First-principles data

We ran DFT (LDA) on tetragonal Ag₃GeS₄ in I4̄2m, No. 121 and found that its formation energy per atom is -0.23 eV per atom.
We ran rMS-RPBEl on tetragonal PdIr₃Y₄ in P4/mmm, No. 123 and found that its volume per atom is 20.3 Å3/atom.
We ran N12-SX on MnFeO2 in P4/mmm and found that its theoretical bandgap is 0.00 eV.
When FrK3Cl4 in Cmmm is calculated with DFT-PBEsol, the incompressibility is 17 GPa.
When orthorhombic Ca₅BaSi₂O₂ in Imm2, No. 44 is calculated with DFT-PBEsol, the volume per atom is 22.0 Å3/atom.
When cubic InHgBr in F4̄3m, No. 216 (on the lattice of HgInI) is calculated with hybrid DFT (HSE06), the theoretical Eg (direct) is 3.014 eV.
We ran DFT-PBEsol on cubic beryllium telluride (BeTe) in F4̄3m, No. 216 (+1% biaxial strain in the (111) plane) and found that its strain energy Es is 1.658 meV atom⁻¹ and its mean in-plane stress (negative in compression) is 1.389 GPa.
When orthorhombic Sn₂S₃Se in Ima2, No. 46 (-3% biaxial strain in the (001) plane, other dimensions held) is calculated with DFT (LDA), the strain energy Es is 15.30 meV atom⁻¹ and the mean in-plane stress (negative in compression) is -3.785 GPa.
We ran hybrid DFT (HSE06) on orthorhombic InIr₂Y₂ in Immm, No. 71 (+3% biaxial strain in the (100) plane) and found that its theoretical bandgap is 0.00 eV.
When Ga5P3Sb2 in R3m (+3% biaxial strain in the (11-20) plane, other dimensions held) is calculated with PET-OMat-S (machine-learned potential), the minimum optical phonon frequency ω_min at the Γ point (imaginary modes negative) is 37.58 cm^-1.
We ran rMS-RPBEl on orthorhombic CoIrRuNb in Pmmm, No. 47 and found that its density of states N(E) averaged over approximately EF ± 0.2 eV is 0.764 states/eV per atom and its mean Fermi velocity ⟨vF⟩ is 4.209 10⁵ m/s.
We ran GAM on Ga5Al2P3Sb4 in R3m and found that its volume per atom is 26.5 Å3/atom.
When rhombohedral Ni₃Ca in R3̄m, No. 166 is calculated with AM05+U+SOC, the density of states N(E) averaged over approximately EF ± 0.2 eV is 0.975 states/eV per atom.
We ran SOGGA on hexagonal PdPtLa₂P₂ in P6̄m2, No. 187 (+2% biaxial strain in the (0001) plane) and found that its volume per atom is 20.6 Å3/atom.
When GaAl2As3 in Pmn21 is calculated with DFT (r2SCAN) (remark: doubtful), the effective mass of electrons is 0.33 m0.
When Ba2GeO4 in I4/mmm (+2% uniaxial strain along [001]) is calculated with DFT (r2SCAN), the volume per atom is 15.0 Å3/atom.
When rhombohedral Ga₅N₃As₂ in R3m, No. 160 (on the lattice of Ga5N3P2) is calculated with PET-OMat-S (machine-learned potential) (remark: without LO-TO splitting), the highest phonon wavenumber at q = 0 (without LO–TO splitting) is 643 cm^-1.
When tetragonal Ti₄ScHf₃Sb₄ in I4mm, No. 107 is calculated with DFT-PBEsol, the formation energy per atom is -0.63 eV per atom.
When trigonal KGeO₆I in P312, No. 149 (+1.2% uniaxial strain along [1-100]) is calculated with r²SCAN+D3(BJ), the minimum optical phonon frequency ω_min at the Γ point (imaginary modes negative) is 114.7 cm^-1, the one-third of the trace of the high-frequency dielectric tensor is 2.928 and the polarization-averaged long-wavelength refractive index is 1.711.
When MgTiN2 in R-3m is calculated with PET-OMAD-S (machine-learned potential), the volume per atom is 9.7 Å3/atom.
When tetragonal Cd₂AuZr in P4/mmm, No. 123 is calculated with DFT (r2SCAN), the volume per atom is 20.2 Å3/atom.
We ran DFT (r2SCAN) on Ba3Sc4O9 in R-3 (remark: without LO-TO splitting) and found that its highest phonon wavenumber at q = 0 (without LO–TO splitting) is 728 cm^-1.
When Ti3MoIr2 in Cmmm is calculated with RPA@r²SCAN, the formation energy per atom is -0.75 eV per atom.
When LaAu5Zn in I-4m2 is calculated with HSE12s+SOC, the density of states N(E) averaged over approximately EF ± 0.2 eV is 0.331 states/eV per atom.
When VAg in Pmma is calculated with DFT-PBEsol, the formation energy per atom is 0.38 eV per atom.
We ran DFT (r2SCAN) on tetragonal Ag₂SrS₂ in I4₁/amd, No. 141 (-1% uniaxial strain along [110]) and found that its strain energy Es is 0.260 meV atom⁻¹ and its axial stress under uniaxial loading (tensile positive) is -0.349 GPa.
We ran DFT (r2SCAN) on AlGa3N2AsSb in Pmm2 and found that its density of states N(E) averaged over approximately EF ± 0.4 eV is 0.161 states/eV per atom and its maximum phonon frequency at Γ (simulation cell) is 498.7 cm^-1.
When trigonal Al₂GaSc₃N₆ in P3m1, No. 156 is calculated with MACE-MPA-0 (machine-learned potential), the volume per atom is 12.7 Å3/atom.
When NiAu4Ag in P4/mmm is calculated with OFR2, the density of states N(E) averaged over approximately EF ± 0.2 eV is 0.466 states/eV per atom.
When tetragonal Mg₂AgBO₄ in I4̄2m, No. 121 is calculated with rVV10 (remark: doubtful: it includes the strain energy of another functional's geometry), the formation energy per atom is -2.26 eV per atom.
When tetragonal Ga₄Ta₄Sc₃Hf in I4mm, No. 107 (-4.5% uniaxial strain along [100]) is calculated with mBEEF, the density of states N(E) averaged over approximately EF ± 0.4 eV is 0.740 states/eV per atom.
When HfZr4 in Immm is calculated with TM, the volume per atom is 22.6 Å3/atom.